{"compound": "InTi2", "space_group": "#63", "method": "r²SCAN+SOC", "N(E) within ~0.2 eV of E_F [states/eV per atom]": 0.860}
{"compound": "InGa2AlS6", "space_group": "C2/c", "system": "neutral In interstitial, 40-atom cell", "method": "r2SCAN meta-GGA", "maximum host-atom displacement Δr_max [Å]": 2.217}
{"compound": "SSeSn", "space_group": "#7", "method": "rev-vdW-DF2", "harmonic average of the effective mass of holes over crystal directions [m₀]": 0.428}
{"compound": "MoW2", "space_group": "#139", "method": "DFT-LDA", "N(E) within ~0.2 eV of E_F [states/eV per atom]": 0.521, "average Fermi velocity [10⁵ m/s]": 7.198}
{"compound": "CrN4Ti3", "space_group": "#166", "method": "r2SCAN meta-GGA", "c13 [GPa]": 166.1, "c33 [GPa]": 490.1, "c44 [GPa]": 212.9, "highest spin magnetic moment among all atomic sites [Bohr magnetons]": 2.388, "ν_H": 0.220, "v_L (polycrystal) [km/s]": 9.895}
{"compound": "Mg2Ni3Si", "space_group": "R-3m", "system": "neutral Mg-on-Ni antisite, 24-atom cell", "method": "rev-vdW-DF2", "N(E) within ~0.4 eV of E_F [states/eV per atom]": 0.421}
{"compound": "Al2CaPt3", "space_group": "#191", "system": "Ca-site Sc, 25% Sc doping", "method": "r²SCAN+SOC", "remark": "doubtful", "N(E) within ~0.4 eV of E_F [states/eV per atom]": 0.320}
{"compound": "Ga2MnTa", "space_group": "#123", "method": "PBEsol+DMFT", "maximum PM-phase persistent d-shell moment [Bohr magnetons]": 3.090, "largest instantaneous d-electron local moment [Bohr magnetons]": 3.336}
{"compound": "Co2GeLa2Si", "space_group": "#99", "method": "MACE-MPA-0 (machine-learned potential)", "volume per atom [A^3/atom]": 20.3}
{"compound": "Cs3RbBa4As2Sb2", "space_group": "I4mm", "method": "r2SCAN meta-GGA", "conduction-band effective mass [m₀]": 0.30}
{"compound": "Au3In", "space_group": "#221", "method": "OFR2", "remark": "doubtful", "N(E) within ~0.4 eV of E_F [states/eV per atom]": 0.347}
{"compound": "Al2CoCu2", "space_group": "#160", "system": "Al-site Ga (next to 9 Al and 3 Co), sublattice concentration 1/14", "method": "N12", "N(E) within ~0.4 eV of E_F [states/eV per atom]": 0.654, "degree of spin polarisation around E_F [%]": -30.76, "net spin magnetisation per cell [Bohr magnetons]": 5.785, "highest spin magnetic moment among all atomic sites [Bohr magnetons]": 0.948}
{"compound": "ClLuO4Sb2", "space_group": "#123", "system": "neutral Cl vacancy, 32-atom host supercell", "method": "HSE06 hybrid DFT", "computed maximum gap around the Fermi energy [eV]": 1.586, "computed occupied-unoccupied gap [eV]": 0.000}
{"compound": "Pd4Ag", "space_group": "C2/m", "system": "In substituting for Pd (next to 4 Ag and 8 Pd), 1 in 28", "method": "r2SCAN meta-GGA", "lattice constant a [Å]": 4.860, "b-axis lattice constant [Å]": 13.96, "c-axis length [Å]": 2.782, "average nearest-neighbor distance at the 12-coordinate dopant site [Å]": 2.814, "relative variation of the volume per atom [%]": 0.761}
{"compound": "Sc5CuS8", "space_group": "F-43m", "system": "neutral Sc vacancy (4-fold site), 28-atom cell", "method": "r2SCAN meta-GGA", "average outward displacement of the defect's nearest neighbors [Å]": -0.009, "maximum host-atom displacement Δr_max [Å]": 0.145}
{"compound": "IrY3", "space_group": "#62", "system": "(010) face, 13.8-Å-thick slab", "method": "DFT (PBEsol)", "surface formation energy [J/m2]": 1.07}
{"compound": "ReSSe7W3", "space_group": "#1", "system": "W-site Sc (next to 2 S and 4 Se), sublattice concentration 1/6", "method": "optB88-vdW", "N(E) within ~0.4 eV of E_F [states/eV per atom]": 0.411}
{"compound": "Ni4P2Ta", "space_group": "#136", "system": "neutral P vacancy, 28-atom host supercell", "method": "PBEsol+DMFT", "maximum PM-phase persistent d-shell moment [Bohr magnetons]": 0.118, "largest instantaneous d-electron local moment [Bohr magnetons]": 1.024}
{"compound": "β-magnesium molybdate", "space_group": "#12", "method": "SOGGA11", "E_f [eV per atom]": -2.14, "experimental value": "formation enthalpy = -1400.4 kJ/mol (monoclinic, 298 K)"}
{"compound": "AgNi3Sn3", "space_group": "#8", "system": "(010) face, 10.2-Å-thick slab", "method": "WC", "work function Φ [eV]": 4.33}
{"compound": "BaCu2F2S2Sr", "space_group": "#99", "system": "neutral Cu vacancy, 32-atom host supercell", "method": "r2SCAN meta-GGA", "remark": "doubtful", "net spin magnetisation per cell [Bohr magnetons]": 0.333, "highest spin magnetic moment among all atomic sites [Bohr magnetons]": 0.027}
{"compound": "InSSb", "space_group": "#12", "method": "PET-OMat-S+D3(BJ) (machine-learned potential)", "VRH shear modulus G [GPa]": 12.16, "Young's modulus (Voigt–Reuss–Hill average) [GPa]": 30.46, "ν_H": 0.253}
{"compound": "LaIrSn3", "space_group": "I4mm", "system": "(100) surface, 4.8 Å film", "method": "r2SCAN meta-GGA", "surface formation energy [J/m2]": 0.81}
{"compound": "GeNb", "space_group": "#198", "system": "(001) face, 12.7-Å-thick slab", "method": "HSE06 hybrid DFT", "work function Φ [eV]": 4.11}